Relaxed structures from a DFT study of the reaction Ni(CH2CHCH2)(Cp)* → Ni(Cp)* + CH2CHCH2* on Al/Ni-terminated NiAl(110) precovered with 5.3 CH3 per nm²

They can include metastable forms and reference structures, such as a clean host or a free molecule. Learned potentials proposed many of the starting structures, and made any amorphous part.

A slab (Al32C5H15Ni32), relaxed in rev-vdW-DF2 with the first 32 atoms held:
84
Lattice="9.9787 0 0 -3.3262 9.408 0 0 0 25" pbc="T T F"
Ni 0 0 6
Al 2.495 0 6
Ni 4.989 0 6
Al 7.484 0 6
Al -0.832 2.352 6
Ni 1.663 2.352 6
Al 4.158 2.352 6
Ni 6.652 2.352 6
Ni -1.663 4.704 6
Al 0.832 4.704 6
Ni 3.326 4.704 6
Al 5.821 4.704 6
Al -2.495 7.056 6
Ni 0 7.056 6
Al 2.495 7.056 6
Ni 4.989 7.056 6
Al 0.832 1.176 8.037
Ni 3.326 1.176 8.037
Al 5.821 1.176 8.037
Ni 8.316 1.176 8.037
Ni 0 3.528 8.037
Al 2.495 3.528 8.037
Ni 4.989 3.528 8.037
Al 7.484 3.528 8.037
Al -0.832 5.88 8.037
Ni 1.663 5.88 8.037
Al 4.158 5.88 8.037
Ni 6.653 5.88 8.037
Ni -1.663 8.232 8.037
Al 0.832 8.232 8.037
Ni 3.326 8.232 8.037
Al 5.821 8.232 8.037
Al -0.798 2.318 10.016
Ni -1.636 4.661 10.033
Al 5.849 4.715 9.986
Ni 0.003 7.036 10.006
Al 7.49 7.032 10.033
Al 2.498 7.059 9.998
Ni 5.008 7.068 10.001
Ni -3.317 9.401 10.043
Ni 5.008 0.003 10.093
Al 4.18 2.349 10.125
Ni 6.667 2.333 10.095
Al 0.855 4.677 10.123
Ni 3.32 4.664 10.126
Al -0.822 9.407 10.051
Al 4.168 9.403 10.092
Ni 1.705 2.356 10.175
Ni 3.334 1.076 12.038
Ni 8.338 1.199 12.03
Ni -0.091 3.419 12.016
Al 7.481 3.545 12.046
Ni 5.085 3.715 11.958
Al 4.203 5.932 11.977
Ni 6.678 5.905 12.001
Ni 1.747 5.978 11.989
Ni -1.679 8.16 11.96
Al 0.769 8.18 12.048
Ni 3.325 8.181 12.004
Al 0.88 1.086 12.128
Al -0.799 5.843 12.072
Al 5.826 8.217 12.122
Al 5.842 1.16 12.198
Al 2.514 3.547 12.342
C -0.328 1.969 13.719
C 6.337 4.316 13.716
C 1.933 7.344 13.693
H 3.643 1.115 13.986
C 4.764 1.212 13.962
H 2.883 7.804 14.048
H 8.678 1.547 14.06
H -0.293 3.023 14.075
H 5.336 4.001 14.067
H 6.477 5.361 14.064
H 1.93 6.3 14.067
H 0.443 1.435 14.314
H 7.065 3.711 14.297
H 1.119 7.847 14.252
C 2.454 3.713 14.383
H 4.971 2.143 14.502
H 5.128 0.372 14.571
H 1.538 4.237 14.696
H 3.31 4.291 14.767
H 2.465 2.733 14.885
